Computed values

Calculations on SrRuF6 (P-1) with DFT (r2SCAN) yield a mean Bader charge on strontium atoms of 1.78 e, a mean Bader charge on ruthenium atoms of 2.21 e and a mean Bader charge on fluorine atoms of -0.66 e.

Calculations on Co₄Ti₃As₄ (Pm) with DFT (r2SCAN) yield a mean Bader charge on titanium atoms of 1.43 e, a mean Bader charge on cobalt atoms of -0.18 e and a mean Bader charge on arsenic atoms of -0.89 e.

With DFT (r2SCAN), we obtain for V₄Pb₇O₈F₁₈ (P2₁/c) a mean Bader charge on lead atoms of 1.64 e, a mean Bader charge on vanadium atoms of 2.38 e, a mean Bader charge on oxygen atoms of -0.92 e and a mean Bader charge on fluorine atoms of -0.76 e.

Calculations on CuLi₆F₈ (I4/mmm) with r2SCAN+U yield a mean Bader charge on lithium atoms of 0.92 e, a mean Bader charge on copper atoms of 1.38 e and a mean Bader charge on fluorine atoms of -0.86 e.

With DFT (r2SCAN), we obtain for Al₄Zn₃Ba₂Si (P-4m2) a mean Bader charge on barium atoms of 1.16 e, a mean Bader charge on zinc atoms of -0.98 e, a mean Bader charge on aluminum atoms of 0.58 e and a mean Bader charge on silicon atoms of -1.68 e.

With r2SCAN+U, we obtain for Cr₅O₉ (P-1) a mean Bader charge on chromium atoms of 2.00 e and a mean Bader charge on oxygen atoms of -1.11 e.

With DFT (r2SCAN), we obtain for Ga₅Ag₂Mg₄ (P2/m) a mean Bader charge on magnesium atoms of 1.55 e, a mean Bader charge on silver atoms of -1.14 e and a mean Bader charge on gallium atoms of -0.79 e.

With DFT (r2SCAN), we obtain for Al₅La (P6/mmm) a mean Bader charge on lanthanum atoms of 1.29 e and a mean Bader charge on aluminum atoms of -0.26 e.